With r²SCAN with HSE06 band edges, we obtain for a Mg antisite on the Ba site (MgBa) in MgBa2B6O12 [R-3, rhombohedral] a number of unpaired electrons in the +1 charge state of 1, a number of unpaired electrons in the 0 charge state of 0.00, a number of unpaired electrons in the -1 charge state of 1 and a number of unpaired electrons in the -2 charge state of 0.00.
Calculations on the Te self-interstitial (Te_{i}) in Y2TeSe2 [Immm, orthorhombic] with r²SCAN+rVV10 with HSE06 band edges (remark: further charges may be stable) yield a (4+/+) CTL above the VBM of 0.09 eV, a (4+/+) CTL below the CBM of 2.04 eV, a (+/0) CTL above the VBM of 0.10 eV, a (+/0) CTL below the CBM of 2.04 eV, a (−/2−) CTL above the VBM of 2.12 eV and a (−/2−) CTL below the CBM of 0.02 eV.
With r²SCAN+rVV10 with HSE06 band edges, we obtain for C on the As site (CAs) in LaAs2 (lanthanum diarsenide) [P2_1/c, monoclinic] (Wyck. 4e, frac. coords [0.28, 0.62, 0.45]) a zero-phonon transition energy for hole capture by the q = -1 defect of 0.22 eV, an E_rel (h⁺ capture at q = -1) of 0.14 eV, a mean phonon energy Eph for capture of a hole by the -1 charge state of 18 meV, a lower bound on the electron–phonon coupling strength (Huang–Rhys S) for hole capture at defect charge -1 of 7.8 and a classical activation barrier to radiationless hole capture at a centre of charge -1 of 0.01 eV.
Calculations on Mg on the Ga site (MgGa) in ordered In1.75Ga0.25O3 [C2/c, monoclinic] with r²SCAN with HSE06 band edges (remark: further charges may be stable) yield a (0/−) CTL above the VBM of 0.87 eV and a (0/−) CTL below the CBM of 1.79 eV.
Calculations on diffusion of the Si_{Y}-V_{Y} complex in rhombohedral yttrium oxyfluoride (charge state -2) with RPA+ on HSE06's orbitals (remark: this method missed its lab check) yield an activation energy for migration in the (0 0 1) plane of 3.12 eV.
With DD-RSH-CAM, we obtain for Al on the Zn site (AlZn) in Zn4CdTe4S [Imm2, orthorhombic] (Wyck. 4d, x/a = 0, y/b = 0.41, z/c = 0.05) (remark: further charges may be stable) a (+/−) CTL above the VBM of 2.36 eV and a (+/−) CTL below the CBM of 0.07 eV.
Calculations on a vacancy on the S sublattice (VS) in ordered Mg0.2Cd0.8S [R3m, rhombohedral] (on the 3a site, fractional coordinates 0, 0, 0.15) with r²SCAN+rVV10 with HSE06 band edges yield a (2+/0) CTL above the VBM of 1.03 eV and a (2+/0) CTL below the CBM of 1.36 eV.
Calculations on a U2SbN2(101) slab [I4/mmm, tetragonal] (U termination above N) with DFT-r2SCAN yield a shift of the outer U atoms toward the vacuum, relative to the slab midplane of -0.18 angstrom.
With r²SCAN+rVV10, we obtain for a ScAs3S6(100) slab [P2_1/m, monoclinic] (As termination above 2 S, from the bulk band edges) an ionization potential (IP) of 5.17 eV.
Calculations on In2Zn4Ca3 [C2/m, monoclinic] with DFT-r2SCAN yield a nearest-neighbour Zn–Zn distance of 2.60 angstrom, a shortest Zn–In bond length of 2.72 angstrom and a shortest Ca–Zn bond length of 3.06 angstrom.
With r²SCAN with HSE06 band edges, we obtain for the O self-interstitial (O_{i}) in monoclinic barium disilicate (at the defect's most favorable μ limit) a formation energy with the Fermi level at midgap of 2.20 eV.
Calculations on a vacancy on the Te sublattice (VTe) in AlCdCuTe3 [Cm, monoclinic] (under growth conditions most conducive to the defect, on the 2a site at (0.83, 0, 0.61)) with r²SCAN+rVV10 with HSE06 band edges (remark: further charges may be stable) yield a formation energy with the Fermi level at midgap of 2.49 eV.